First-principles data

CH2CHCCH on the (10-11) surface of ruthenium by detailed balance with unit sticking on r2SCAN+rVV10//rev-vdW-DF2 (remark: the same calculation in rev-vdW-DF2 missed its lab check on binding energies) → base-10 logarithm of the desorption rate constant in s⁻¹ at 200 °C -30.7, base-10 logarithm of the desorption rate constant in s⁻¹ at 300 °C -22.0, base-10 logarithm of the desorption rate constant in s⁻¹ at 400 °C -15.9
SiF4 adsorbed on the Si-terminated (112) surface of tetragonal MoSi2 by detailed balance with unit sticking on r2SCAN+rVV10//rev-vdW-DF2 (remark: the same calculation in rev-vdW-DF2 missed its lab check on binding energies) → base-10 logarithm of the desorption rate constant in s⁻¹ at 200 °C 12.5, base-10 logarithm of the desorption rate constant in s⁻¹ at 300 °C 12.8, base-10 logarithm of the desorption rate constant in s⁻¹ at 400 °C 13.0
c-[CH(SiI3)CHCHCHCH] adsorbed on CoSi2(111) with Si termination by detailed balance with unit sticking on r2SCAN+rVV10//rev-vdW-DF2 (remark: the same calculation in rev-vdW-DF2 missed its lab check on binding energies) → base-10 logarithm of the desorption rate constant in s⁻¹ at 200 °C 6.4, base-10 logarithm of the desorption rate constant in s⁻¹ at 300 °C 8.8, base-10 logarithm of the desorption rate constant in s⁻¹ at 400 °C 10.3
SiCl4 on Co/Si-terminated CoSi(100) by detailed balance with unit sticking on r2SCAN+rVV10//rev-vdW-DF2 (remark: the same calculation in rev-vdW-DF2 missed its lab check on binding energies; the slab's lower magnetic state isn't used) → base-10 logarithm of the desorption rate constant in s⁻¹ at 200 °C 8.7, base-10 logarithm of the desorption rate constant in s⁻¹ at 300 °C 9.9, base-10 logarithm of the desorption rate constant in s⁻¹ at 400 °C 10.7
Al(C2H5)2I adsorbed on Al-terminated theta-CuAl2(001) by detailed balance with unit sticking on optB88-vdW//rev-vdW-DF2 (remark: the same calculation in rev-vdW-DF2 missed its lab check on binding energies) → base-10 logarithm of the desorption rate constant in s⁻¹ at 200 °C 0.8, base-10 logarithm of the desorption rate constant in s⁻¹ at 300 °C 3.7, base-10 logarithm of the desorption rate constant in s⁻¹ at 400 °C 5.7
C2H2 adsorbed on Mo(110) by detailed balance with unit sticking on rev-vdW-DF2 (remark: this method missed its lab check on binding energies) → base-10 logarithm of the desorption rate constant in s⁻¹ at 200 °C -26.5, base-10 logarithm of the desorption rate constant in s⁻¹ at 300 °C -18.9, base-10 logarithm of the desorption rate constant in s⁻¹ at 400 °C -13.6
HI on the (111) surface of nickel by detailed balance with unit sticking on optB88-vdW//rev-vdW-DF2 (remark: the same calculation in rev-vdW-DF2 missed its lab check on binding energies; some starts fell apart, so it may be short-lived) → base-10 logarithm of the desorption rate constant in s⁻¹ at 200 °C 8.9, base-10 logarithm of the desorption rate constant in s⁻¹ at 300 °C 9.8, base-10 logarithm of the desorption rate constant in s⁻¹ at 400 °C 10.5
SiBr3CH3/C49-TiSi2(021) (Si-terminated, a < c < b) by detailed balance with unit sticking on rev-vdW-DF2 (remark: this method missed its lab check on binding energies) → base-10 logarithm of the desorption rate constant in s⁻¹ at 200 °C 12.7, base-10 logarithm of the desorption rate constant in s⁻¹ at 300 °C 13.3, base-10 logarithm of the desorption rate constant in s⁻¹ at 400 °C 13.8
AlF on Al/Ni-terminated NiAl(110) by detailed balance with unit sticking on RPBE//rev-vdW-DF2 (remark: the same calculation in rev-vdW-DF2 missed its lab check on binding energies) → base-10 logarithm of the desorption rate constant in s⁻¹ at 200 °C -3.9, base-10 logarithm of the desorption rate constant in s⁻¹ at 300 °C -0.5, base-10 logarithm of the desorption rate constant in s⁻¹ at 400 °C 1.8
HMe-amd adsorbed on Al/Co-terminated CoAl(110), HMe-amd: N,N'-dimethylacetamidine by detailed balance with unit sticking on rev-vdW-DF2 (remark: this method missed its lab check on binding energies) → base-10 logarithm of the desorption rate constant in s⁻¹ at 200 °C 1.2, base-10 logarithm of the desorption rate constant in s⁻¹ at 300 °C 4.5, base-10 logarithm of the desorption rate constant in s⁻¹ at 400 °C 6.8
CH3CH(CH3)OH on the (111) surface of iridium by detailed balance with unit sticking on r2SCAN+rVV10//rev-vdW-DF2 (remark: the same calculation in rev-vdW-DF2 missed its lab check on binding energies) → base-10 logarithm of the desorption rate constant in s⁻¹ at 200 °C 5.7, base-10 logarithm of the desorption rate constant in s⁻¹ at 300 °C 7.6, base-10 logarithm of the desorption rate constant in s⁻¹ at 400 °C 8.9
CFCOH adsorbed on Cu(111) by detailed balance with unit sticking on r2SCAN+rVV10//rev-vdW-DF2 (remark: the same calculation in rev-vdW-DF2 missed its lab check on binding energies) → base-10 logarithm of the desorption rate constant in s⁻¹ at 200 °C -15.4, base-10 logarithm of the desorption rate constant in s⁻¹ at 300 °C -9.6, base-10 logarithm of the desorption rate constant in s⁻¹ at 400 °C -5.5